According to r2SCAN + spin-orbit coupling, Mg6Bi2PN in Fm-3m (remark: The undoped crystal's own electrons and holes change the coefficient by 10 μV/K or more up to 10¹⁸ per cm³ at 600 K and up to 10¹⁹ at 900 K, and the second set's often at heavier doping and lower temperature too. Those values hang on the gap, and on giving electrons and holes the same relaxation time. r2SCAN usually makes a gap too narrow. HSE06 gives these bands a gap of 0.61 eV) has a relaxation-time-normalized electrical conductivity of the undoped crystal at 300 K of 1.9e-05 ×10¹⁸ per Ω m s, a relaxation-time-normalized electrical conductivity of the undoped crystal at 600 K of 0.016 ×10¹⁸ per Ω m s and a relaxation-time-normalized electrical conductivity of the undoped crystal at 900 K of 0.21 ×10¹⁸ per Ω m s.

At the r2SCAN + spin-orbit coupling level, BiS2 in C2/m (remark: The undoped crystal's own electrons and holes change the coefficient by 10 μV/K or more up to 10¹⁸ per cm³ at 900 K, and the second set's often at heavier doping and lower temperature too. Those values hang on the gap, and on giving electrons and holes the same relaxation time. r2SCAN usually makes a gap too narrow. HSE06 gives these bands a gap of 1.23 eV) shows a relaxation-time-normalized electrical conductivity of the undoped crystal at 600 K of 0.00095 ×10¹⁸ per Ω m s and a relaxation-time-normalized electrical conductivity of the undoped crystal at 900 K of 0.037 ×10¹⁸ per Ω m s.

According to r2SCAN + spin-orbit coupling, Sr2ZnAs2 in Cmc2_1 (remark: The undoped crystal's own electrons and holes change the coefficient by 10 μV/K or more up to 10¹⁸ per cm³ at 900 K, and the second set's often at heavier doping and lower temperature too. Those values hang on the gap, and on giving electrons and holes the same relaxation time. r2SCAN usually makes a gap too narrow. HSE06 gives these bands a gap of 1.12 eV) has a relaxation-time-normalized electrical conductivity of the undoped crystal at 600 K of 0.00064 ×10¹⁸ per Ω m s and a relaxation-time-normalized electrical conductivity of the undoped crystal at 900 K of 0.019 ×10¹⁸ per Ω m s.

At the r2SCAN + spin-orbit coupling level, ordered Bi2Te2.5Se0.5 in C2/m (remark: The undoped crystal's own electrons and holes change the coefficient by 10 μV/K or more up to 10²¹ per cm³ at 300 K, up to 10²¹ at 600 K and up to 10²¹ at 900 K, and the second set's often at heavier doping and lower temperature too. Those values, of which some even have their sign reversed, hang on the overlap, and on giving electrons and holes the same relaxation time. r2SCAN can close a real gap. HSE06 gives these bands no gap) shows a relaxation-time-normalized electrical conductivity of the undoped crystal at 300 K of 28 ×10¹⁸ per Ω m s, a relaxation-time-normalized electrical conductivity of the undoped crystal at 600 K of 33 ×10¹⁸ per Ω m s and a relaxation-time-normalized electrical conductivity of the undoped crystal at 900 K of 40 ×10¹⁸ per Ω m s.